Simulation summary

| formula | symmetry | system | functional | remark | result |
|---|---|---|---|---|---|
| Sr$_{4}$WSnO$_{8}$ | P4/mmm, tetragonal | +3% strain applied along the [100] axis | MACE-MPA-0 (machine-learned potential) | - | energy relative to the unstrained cell 6.503 meV/atom; uniaxial stress, positive in tension 4.390 GPa |
| CuAuSn | I4/mmm | +2% biaxial strain in the (001) plane | DFT-HSE06 | doubtful | energy relative to the unstrained cell 6.844 meV/atom |
| LuScTa$_{2}$O$_{8}$ | P2, monoclinic | (100)-plane biaxial strain: -0.75% | DFT-r2SCAN | - | energy relative to the unstrained cell 1.063 meV/atom; mean in-plane stress, positive in tension -1.478 GPa |
| Hf3ZrSb2As2 | P-3m1 | +3% biaxial strain in the (10-10) plane | PET-OMAD-S (machine-learned potential) | - | energy relative to the unstrained cell 19.25 meV/atom; mean in-plane stress, positive in tension 4.930 GPa |
| Hf$_{2}$N$_{2}$O | C2/m, monoclinic | (001)-plane biaxial strain: -2% | PET-OMat-S+D3(BJ) (machine-learned potential) | - | energy relative to the unstrained cell 12.90 meV/atom; mean in-plane stress, positive in tension -8.999 GPa |
| CoPt2Ni9 | P4/mmm | +1.6% uniaxial strain along [100] | EAM (force field) | - | energy relative to the unstrained cell 1.077 meV/atom; uniaxial stress, positive in tension 1.951 GPa |
| In3Al2As2Sb3 | R3m | -3% biaxial strain in the (0001) plane, other dimensions held | DFT-r2SCAN | - | energy relative to the unstrained cell 22.41 meV/atom; mean in-plane stress, positive in tension -4.218 GPa |
| Sc$_{4}$Mn$_{2}$Fe$_{2}$Si$_{3}$Ge | Pm, monoclinic | (010)-plane biaxial strain: +3% | MACE-MPA-0 (machine-learned potential) | doubtful: it relaxed to a cell whose proportions differ from the given one's by over 8% | energy relative to the unstrained cell 6.966 meV/atom; mean in-plane stress, positive in tension 2.212 GPa |
| C$_{24}$H$_{16}$F$_{4}$I$_{2}$N$_{2}$ | P$\bar{1}$, triclinic | +1.2% strain applied along the [010] axis | PET-OMat-S+D3(BJ) (machine-learned potential) | - | energy relative to the unstrained cell 0.046 meV/atom; uniaxial stress, positive in tension 0.117 GPa |
| HfSn$_{2}$Se$_{6}$ | R$\bar{3}$, rhombohedral | (0001)-plane biaxial strain: -2% | r²SCAN+D3(BJ) | - | energy relative to the unstrained cell 8.840 meV/atom; mean in-plane stress, positive in tension -2.739 GPa |
| C$_{5}$H$_{6}$N$_{2}$O$_{4}$ | P$\bar{1}$, triclinic | +3% biaxial (010) strain at constant perpendicular cell length | rVV10 | - | energy relative to the unstrained cell 1.547 meV/atom; mean in-plane stress, positive in tension 0.781 GPa |
| TlPbI$_{3}$ (thallium lead iodide) | Cmcm, orthorhombic | (001)-plane biaxial strain: +1.2% | PET-MAD-S 1.6 (machine-learned potential) | - | energy relative to the unstrained cell 0.990 meV/atom; mean in-plane stress, positive in tension 0.318 GPa |
| RuO$_{4}$ (ruthenium tetroxide) | C2/c, monoclinic | (001)-plane biaxial strain: +1% | PET-OMat-S+D3(BJ) (machine-learned potential) | - | energy relative to the unstrained cell 0.320 meV/atom; mean in-plane stress, positive in tension 0.306 GPa |
| FeNi3S4 | P-43m | +2% biaxial strain in the (001) plane | MACE-MPA-0 (machine-learned potential) | - | energy relative to the unstrained cell 4.744 meV/atom; mean in-plane stress, positive in tension 2.167 GPa |
| MgHg3Se3Te | P3m1 | +1.5% biaxial strain in the (11-20) plane | DFT-PBEsol | - | energy relative to the unstrained cell 2.472 meV/atom; mean in-plane stress, positive in tension 0.944 GPa |
| Mg$_{2}$ZnO$_{3}$ | I4/mmm, tetragonal | +1% biaxial (100) strain at constant perpendicular cell length | DFT-PBEsol | - | energy relative to the unstrained cell 2.155 meV/atom; mean in-plane stress, positive in tension 3.967 GPa |
| Ti$_{3}$Ru$_{2}$Ir | I4/mmm, tetragonal | (001)-plane biaxial strain: +2.4% | CHGNet 0.3.0 (machine-learned potential) | - | energy relative to the unstrained cell 5.608 meV/atom; mean in-plane stress, positive in tension 2.626 GPa |
| AgGaP2Se6 | P-31c | -1% biaxial strain in the (0001) plane | rev-vdW-DF2 | - | energy relative to the unstrained cell 1.824 meV/atom; mean in-plane stress, positive in tension -1.196 GPa |
| Sb$_{2}$Sc$_{2}$Se$_{3}$Te$_{3}$ | R3m, rhombohedral | (0001)-plane biaxial strain: -0.5% | r²SCAN+D3(BJ) | - | energy relative to the unstrained cell 0.472 meV/atom; mean in-plane stress, positive in tension -0.503 GPa |
| cubic spinel zinc gallate | - | +1.6% strain applied along the [001] axis | PET-OMAD-S (machine-learned potential) | - | energy relative to the unstrained cell 1.173 meV/atom; uniaxial stress, positive in tension 2.192 GPa |
| rhombohedral antimony(III) telluride | R$\bar{3}$m, rhombohedral | shear strain of +1.12% between the [1$\bar{1}$00] and [0001] directions | SCAN+rVV10 | - | energy relative to the unstrained cell 0.325 meV/atom; shear stress 0.269 GPa |
| In$_{7}$PAs$_{4}$Sb$_{2}$ | R3m, rhombohedral | (10$\bar{1}$0)-plane biaxial strain: +3% | DFT-r2SCAN | - | energy relative to the unstrained cell 15.77 meV/atom; mean in-plane stress, positive in tension 2.788 GPa |
| Sr2Zn4Ga3Sn | P-4m2 | -2.4% biaxial strain in the (110) plane | PET-OMat-S (machine-learned potential) | - | energy relative to the unstrained cell 7.178 meV/atom; mean in-plane stress, positive in tension -2.196 GPa |
| AuNi2InSn4 | P-3m1 | +0.5% biaxial strain in the (11-20) plane | PET-MAD-S 1.6 (machine-learned potential) | - | energy relative to the unstrained cell 0.489 meV/atom; mean in-plane stress, positive in tension 0.731 GPa |
| h-TiAl$_{2}$ | - | (100)-plane biaxial strain: +1.5% | EAM (force field) | - | energy relative to the unstrained cell 1.072 meV/atom; mean in-plane stress, positive in tension 0.589 GPa |
| Nb$_{5}$Cr | Cmmm, orthorhombic | +2% biaxial (001) strain at constant perpendicular cell length | SevenNet-l3i5 (machine-learned potential) | - | energy relative to the unstrained cell 14.60 meV/atom; mean in-plane stress, positive in tension 6.457 GPa |
| Ba2UZnO6 | Fm-3m | +4.5% biaxial strain in the (001) plane, other dimensions held | PBEsol+SOC | - | energy relative to the unstrained cell 40.31 meV/atom; mean in-plane stress, positive in tension 8.367 GPa |
| C40 VSi2 | P6222 | -2% uniaxial strain along [0001] | PET-OMat-S (machine-learned potential) | - | energy relative to the unstrained cell 6.092 meV/atom; uniaxial stress, positive in tension -7.756 GPa |
| Cd$_{4}$HgS$_{4}$Te | Cm, monoclinic | +1.6% biaxial (001) strain at constant perpendicular cell length | DFT-r2SCAN | doubtful: two programs disagree under PBEsol | energy relative to the unstrained cell 4.553 meV/atom |
| MnFePd$_{2}$Ni$_{4}$ | P4/mmm, tetragonal | (001)-plane biaxial strain: +0.5% | PET-OMat-S (machine-learned potential) | - | energy relative to the unstrained cell 0.397 meV/atom; mean in-plane stress, positive in tension 1.009 GPa |
| white tin (tin) | - | +2.4% strain applied along the [001] axis | DFT-PBEsol | doubtful | energy relative to the unstrained cell 3.040 meV/atom |
| MnCo$_{4}$Te$_{6}$ | R$\bar{3}$, rhombohedral | -3% biaxial (0001) strain at constant perpendicular cell length | DFT-r2SCAN | not the ground state; doubtful | energy relative to the unstrained cell 19.62 meV/atom; mean in-plane stress, positive in tension -5.687 GPa |